DFT results

According to PET-OMat-S (machine-learned potential), Ba2SrI6 (P-62m) (under uniaxial strain of -1.6% in the [11-20] direction) has an average volume per atom of 41.5 Å3/atom.
According to DFT-PBEsol, Ca2PtAu (Amm2) (under uniaxial strain of +2.4% in the [100] direction) has a lowest zone-centre optic mode frequency (negative when imaginary) of 68.09 cm^-1.